First-principles data

Within DFT (r2SCAN), hexagonal Ag4LaMg6 (space group #187) is found to have an electric field gradient Vzz at La of -6.28 ×10²¹ V/m², a La-site field-gradient asymmetry parameter of 0.00, a La quadrupolar coupling magnitude of 31.3 MHz and a highest zero-field quadrupole resonance frequency of the La nuclei of 6.70 MHz. Within DFT (r2SCAN), Y3ScSi2C (space group Immm) is found to have a real part of the dielectric function at 633 nm of 8.0 and an imaginary part of the dielectric function at 633 nm of 20. Within DFT (r2SCAN), monoclinic STaV (space group #14) is found to have a real part of the dielectric function at 633 nm of 7.0 and an imaginary part of the dielectric function at 633 nm of 26. Within r²SCAN with spin–orbit coupling, thiospinel Cr2MgS4 is found to have a m_orb(Cr) for M ∥ a of -0.019 Bohr magnetons.